Calculated properties

Q: What does r²SCAN + SOC give for Cs2Sb3O(PO4)3 (P-1)?
A: The spin-splitting energy ΔE (VB) is 0.00 meV, the valence-band spin-splitting coefficient α is 0.00 eV Å, the SOC-induced conduction-band spin splitting is 0.00 meV and the spin-splitting coefficient α for conduction electrons is 0.00 eV Å.

Q: What does r²SCAN + SOC give for Sn2OBrF (Cmme, No. 67)?
A: The spin-splitting energy ΔE (VB) is 0.00 meV, the valence-band spin-splitting coefficient α is 0.00 eV Å, the SOC-induced conduction-band spin splitting is 0.00 meV and the spin-splitting coefficient α for conduction electrons is 0.00 eV Å.

Task: estimate the r²SCAN + SOC result for In(IO3)2(OH)·H2O (P-1).
Answer: spin-splitting energy ΔE (VB) 0.00 meV, valence-band spin-splitting coefficient α 0.00 eV Å, SOC-induced conduction-band spin splitting 0.00 meV and spin-splitting coefficient α for conduction electrons 0.00 eV Å

Q: What does r²SCAN + SOC give for CsRb3O2 (Pn-3m, No. 224)?
A: The spin-splitting energy ΔE (VB) is 0.00 meV, the valence-band spin-splitting coefficient α is 0.00 eV Å, the SOC-induced conduction-band spin splitting is 0.00 meV and the spin-splitting coefficient α for conduction electrons is 0.00 eV Å.